interstitial H in a-InGaZnO4 at a reduced density of 5.24 g/cm³, mean over O sites bonded to 2 In + 2 Zn by DFT (r2SCAN) (remark: a learned potential made the glass; not checked against measurements) -> energy relative to the average O site, charge +1 -0.05 eV
low quartz (SiO2), N replacing O neighboring P replacing Si, charge +1, spin 1/2, about C1 symmetry, nucleus: O with 2 Si at 1.60 to 1.62 Å, 2.69 Å from the atom with the most spin by hybrid DFT (HSE06) -> smallest-magnitude principal value of the ¹⁷O hyperfine tensor 4.82 MHz, oxygen-17 hyperfine interaction tensor eigenvalue with the middle absolute value 4.86 MHz, ¹⁷O A-tensor eigenvalue of largest magnitude -16.0 MHz, core-polarization contribution to the ¹⁷O isotropic hyperfine coupling constant 5.60 MHz